First-principles data

r2SCAN with a full core hole predicts that an O atom (neighbours Ga at 1.82 Å (which has 4 O), Ga at 1.91 Å (4 O), Ga at 2.06 Å (6 O); 2.67 Å from the defect) at an O vacancy (charge 0; the missing O was bonded to 3 Ga; nearest metals Ga at 1.6 Å, Ga at 1.6 Å, Ga at 2.3 Å, Ga at 3.3 Å and Ga at 3.7 Å) in amorphous oxide of Ga and Zn in the atomic ratio 5:1 (1 eV line broadening, absolute energy scale set by the measured peak of ZnO) (remark: not checked against measurements; a learned potential made the glass) has an O K-edge XAS peak cross-section (1st of 2 peaks) of 1.42 Mb and a cross section at the 2nd of 2 maxima in the O K-edge NEXAFS of 0.58 Mb.

transition-state theory on HSE06-D3(BJ)//r2SCAN+rVV10 with a ωB97M-V cluster correction predicts that the etch step (*NH)SiF3 + H2O(g) → *NH2 + SiF3(OH)(g) (H2O breaking the last Si-N back bond) on OH-terminated SiO₂(101) (α-cristobalite, single silanols, 4.9 OH nm⁻²) (1.63 nm² surface cell) (remark: r2SCAN+rVV10 missed its lab check on barriers; the reference surface relaxed to a lower form) has a base-10 logarithm of the reaction rate in s⁻¹ per unoccupied site, starting from the gaseous reactant at 1 Torr and 25 °C of -11.8, a base-10 logarithm of the reaction rate in s⁻¹ per unoccupied site, starting from the gaseous reactant at 1 Torr and 250 °C of -6.1 and a base-10 logarithm of the reaction rate in s⁻¹ per unoccupied site, starting from the gaseous reactant at 1 Torr and 600 °C of -2.9.

r2SCAN on HSE06 geometries gives Pd at the Al position in wurtzite aluminum nitride (charge +1, spin 1, about C3v symmetry, nucleus: N with 3 Al at 1.93 to 1.94 Å and 1 Pd at 2.00 Å, 2.0 Å from the atom with the most spin) (remark: in a test radical the isotropic part was over 25% off the all-electron value) a ¹⁴N isotropic hyperfine coupling constant of 1.14 MHz and an axial part b of the ¹⁴N hyperfine interaction (A∥ = a_iso + 2b) of -1.55 MHz.

r2SCAN meta-GGA gives the recoil ejection of F from the surface of initially bare cubic TaN(100), then modified (added F: 2.6 per nm²) (outermost F coordinated to 1 Ta of the surface, kicked straight out along the normal, lateral cell area 0.77 nm², 0 K) (remark: not checked against measurements) an unrelaxed removal energy of neutral F (all atoms fixed) of 6.15 eV.

HSE06 ΔSCF on r2SCAN+rVV10 geometries gives an N atom (bonded to 3 C; one of 2 alike) of intact adsorbed 1,3-dimethylimidazol-2-ylidene on hydroxylated anatase TiO₂(001) at a terminal OH coverage of 4.7 nm⁻² (adsorption density 0.78 nm⁻²) (remark: the real surface's full reconstruction is left out; at best metastable, as a reacted form is lower) a binding energy E_b of the nitrogen 1s level with respect to the vacuum level of the surface without adsorbates (calibrated to one measured line) of 406.51 eV.

HSE06 on r2SCAN geometries predicts that an O atom (of a hydroxyl; neighbours Ga at 2.01 Å (which has 5 O), In at 2.13 Å (5 O), In at 2.44 Å (6 O); H at 0.982 Å; 0.98 Å from the defect) at interstitial H (charge -1; as a hydroxyl; nearest metals Ga at 2.3 Å, Ga at 2.5 Å, In at 2.6 Å, Ga at 2.6 Å and In at 2.9 Å) in amorphous In-Ga oxide (In:Ga = 1:1) (remark: such values missed their lab check; a learned potential made the glass; metals trap two of the electrons, and in HSE06 such forms are almost never as stable as charge +1; includes a lasting rearrangement of the glass) has a ¹⁷O C_Q of -5.67 MHz and a quadrupolar asymmetry parameter η_Q of 0.58.

harmonic transition-state theory on optB88-vdW//rev-vdW-DF2 predicts that the reaction Al(CH3CH(CH2)CH3)3Cl* + ZrCl3* → Al(CH3CH(CH2)CH3)2Cl* + Zr(CH3CH(CH2)CH3)Cl3* on Al-terminated D023-ZrAl3(110) (remark: the same calculation in rev-vdW-DF2 missed its lab check on barriers) has a 200 °C forward rate constant per site at unit coverages, log10(k/s⁻¹) of 4.7, a 300 °C forward rate constant per site at unit coverages, log10(k/s⁻¹) of 6.0, a 400 °C forward rate constant per site at unit coverages, log10(k/s⁻¹) of 6.9 and a log10 of the reverse reaction rate per site in s⁻¹ at unit coverages and 300 °C of 0.4.

r2SCAN ΔSCF on r2SCAN+rVV10 geometries predicts that a Cl atom (bonded to Mo, and to Hf of the surface; Cl-Mo 2.60 Å, Cl-surface Hf 2.65 Å) of intact adsorbed MoOCl4 on bare, unpassivated (-111) surface of the monoclinic polymorph of HfO₂ (adsorption density 0.76 nm⁻²) (remark: its lab check passed, but had no case like this) has a binding energy E_b of the chlorine 2p3/2 level with respect to the vacuum level of the surface without adsorbates (calibrated to one measured line) of 203.76 eV.